Computed values

We ran PBE+D3(BJ) on an atomically thin sheet of monoclinic BiSb3Te6 (Pm, no. 6) (2 layers) and found that its cleaving energy is 0.46 J/m^2.
We ran r²SCAN on the (100) surface of TiW2 (Fmmm) (4.7 Å film) and found that its WF is 3.60 eV.